Calculated properties

Crystal, Symmetry, Case, Method, Computed VBM–CBM gap [eV]
Cd₂PI, P3m1, "(112̄0)-oriented surface, 6.5 Å thick film", PBEsol+D3, 1.5